Within PBE, a freestanding sheet of ReNbS2Te2 (remark: doubtful) is found to have an electron affinity χ of 3.45 eV.
Within PBE, a freestanding sheet of Ge2SSe (+2.4% equibiaxial in-plane strain) is found to have an electron affinity χ of 3.47 eV.
A freestanding sheet of TiSTe (uniaxial strain of +2% parallel to the shortest primitive vector) was studied in BLYP (remark: doubtful), where its electron affinity χ equals 4.65 eV.
A freestanding sheet of In5GaSe6 (+0.75% equibiaxial in-plane strain) was studied in PBE0@PBE, where its electron affinity χ equals 3.95 eV.
A sheet of GeSe was studied in PBEsol, where its electron affinity χ equals 3.42 eV.
Within PW91, a freestanding sheet of CdMnCl4 (+3.6% equibiaxial in-plane strain) is found to have an electron affinity χ of 4.58 eV.
A freestanding sheet of In6Se5S (+2% equibiaxial in-plane strain) was studied in r²SCAN, where its electron affinity χ equals 4.52 eV.
Within SCAN, a freestanding sheet of Mg3SnO4 (remark: doubtful) is found to have an electron affinity χ of 2.85 eV.